{"formula": "gaseous Mo(OOH)I3", "xc": "PBE0-D3(BJ)//ωB97X-D3(BJ)", "remark": "the singlet is spin-contaminated, so the true gap may be twice this", "energy of the singlet state with respect to the triplet state [kJ/mol]": 32.5}